Simulation summary

Task: estimate the GGA-PBE result for tetragonal EuTe (europium telluride) in I4/mmm (under -2% of biaxial strain in the (001) plane).
Answer: maximum atom-resolved spin moment 6.605 μ_B
Experimentally, unstrained EuTe (NaCl type, Fm-3m) has an ordered moment of 6.94 μB (for Eu, extrapolated to 0 K).

Task: estimate the GGA-PBEsol result for tetragonal HfC (hafnium carbide) in I4/mmm (under +1% of biaxial strain in the (001) plane).
Answer: average DOS within approximately ±0.4 eV of the Fermi level 0.151 states/eV per atom

Q: What does optB88-vdW give for monoclinic Hf₂S₂SeTe in Pm?
A: The average DOS within approximately ±0.4 eV of the Fermi level is 0.295 states/eV per atom.

Q: What does LAK give for substitutional fluorine on the oxygen site (6-fold site) in tetragonal Sr₂TiRuO₆ (strontium titanium ruthenium oxide) in I4/m (8.33% F)?
A: The average DOS within approximately ±0.4 eV of the Fermi level is 0.192 states/eV per atom, the spin polarization near EF is -95.55 %, the net spin magnetic moment per cell is 3 μ_B and the maximum atom-resolved spin moment is 1.319 μ_B.

Task: estimate the GGA-PBE result for the (112̄0) face of rhombohedral Al₂O₃ (aluminum oxide) in R3̄ (7.3 Å film).
Answer: E_vac − E_VBM 7.26 eV

Q: What does r²SCAN give for a neutral fluorine vacancy in tetragonal Rb₃KH₂F₂ in I4/mmm (32-atom cell)?
A: The net spin magnetic moment per cell is 1 μ_B and the maximum atom-resolved spin moment is 0.017 μ_B.

Task: estimate the PBE0@PBE result for tetragonal CsRb₃I₂Br₂ in I4/mmm.
Answer: theoretical energy gap 5.54 eV

Q: What does r²SCAN give for a neutral tellurium vacancy (next to 3 Bi and 3 Ge) in a sheet of GeBiSbTe₄ (28-atom cell) (remark: doubtful)?
A: The electron affinity χ is 4.83 eV.